First-principles data

Within r²SCAN+rVV10, ordered VSe1.5Te0.5 in R3m, no. 160 is found to have a formation enthalpy of -0.73 eV per atom.

Within SevenNet-l3i5 (machine-learned potential), SmOF in P4/nmm is found to have a formation enthalpy of -3.72 eV per atom.

delta-tungsten mononitride in P-6m2, no. 187 was studied in RPA@r²SCAN, where its formation enthalpy equals -0.08 eV per atom. Measurements on it find a formation enthalpy of -24.5 kJ/mol (δ, WC-type, 298 K).

Hf4Ni4BiSb3 in Fmm2, no. 42 was studied in r²SCAN+D3(BJ), where its formation enthalpy equals -0.43 eV per atom.